Compound & Space group & System & Theory & Remark & Ionization potential [eV] & experiment \\
\hline
ordered Cd₀.₅Zn₀.₅Se (100) surface & Pmn2₁ & 4.1 Å slab & optPBE-vdW & - & 6.14 & - \\
YSeF (101̄0) surface & P6₃/mmc & 3.5 Å slab & HISS+SOC & - & 6.56 & - \\
ordered PbS₀.₅Te₀.₅ (112̄0) surface & R3m & 10.6 Å slab & MS0 & - & 4.71 & - \\
MnRhCl₆ & C2 & 2D sheet, 2 monolayers & rev-vdW-DF2 & - & 6.41 & - \\
LiAuS₂ (100) surface & C2/m & 13.4 Å slab & AM05 & - & 5.73 & - \\
ScPoBr & Pmmn & 2D sheet, 2 monolayers & HSE06+D3 & - & 5.01 & - \\
ordered Hf₀.₅Ti₀.₅Se₂ (110) surface & Imma & 12.9 Å slab & vdW-DF-cx & - & 5.32 & - \\
Ga₅N₂As₂Sb (112̄0) surface & R3m & 5.6 Å slab & WC & - & 4.88 & - \\
TlSe-type In₀.₅Ga₀.₅Se (100) surface & - & 4.1 Å slab & r²SCAN+SOC & - & 5.56 & - \\
Ag₂SbF₈ (001) surface & C2/m & 8.8 Å slab & BEEF-vdW & - & 7.52 & - \\
Ag₂AlF₅ & - & film with its surfaces parallel to the (010) planes, approximately 14 Å thick, indexed in the ordered unit cell, with Cl on the outermost F sites & HSE06 & - & 8.31 & - \\
ordered Hf₀.₆Zr₀.₄S₀.₂Se₁.₈ & Cm & 2D sheet, 2 monolayers & HSE06+D3 & - & 6.15 & - \\
Tl2PdHgCl6 & C2/m & (100) surface, 10.3 Å film & PBEsol & - & 5.99 & - \\
Fr₂NbSeBr₅ (100) surface & I4mm & 15.1 Å slab & r2SCAN & - & 6.30 & - \\
Zr₃S₅Te & P31m & 2D sheet, 2 monolayers & r²SCAN+D3(BJ) & - & 6.21 & - \\
Ga₃N₂P (110) surface & Cmc2₁ & 10.2 Å slab & r²SCAN+D4 & - & 5.97 & - \\
CaCl2 & P42/mnm & (101) surface, 6.9 Å film & r²SCAN+D3(BJ) & - & 7.68 & - \\
Na2InGaSe4 & I-4 & (100) surface, 16.8 Å film & optB88-vdW & - & 5.65 & - \\
SnS (001) surface & P2₁2₁2₁ & 13.9 Å slab & PBEsol & doubtful: the cells may differ in a second way, such as a distortion that only some of them made, so their differences needn't come from the stated change & 4.65 & SnS (Pnma): ionisation energy = 4.71 eV (single crystal, 300 K, XPS) \\
TiMnO₄ (100) surface & I4̄m2 & 7.4 Å slab & PBEsol & - & 6.18 & - \\
CuIn₂AsTe₂ (100) surface & I4̄m2 & 8.7 Å slab & HSE12 & - & 4.98 & - \\
Mg₃Se₂Te (010) surface & Cc & 19.4 Å slab & HSE06 & - & 6.59 & - \\
Na₂MgSnSe₄ (100) surface & I4̄ & 13.8 Å slab & HSE06 & - & 6.40 & - \\
HgZn₂S₂Te (100) surface & Imm2 & 6.0 Å slab & HISS+SOC & doubtful: this k-mesh is coarse for a metal & 6.28 & - \\